Y4GaTe3 (space group I-43m), (100) surface
functional: DFT-r2SCAN
remark: on (100), N next to Y, H to Ga and Y
dissociation barrier of adsorbed NH3 (r2SCAN): 1.05 eV
E_TS for NH3 dissociation in r2SCAN: -0.05 eV
r2SCAN final-state (FS) energy of NH3 split into neighbouring adsorbates: -0.94 eV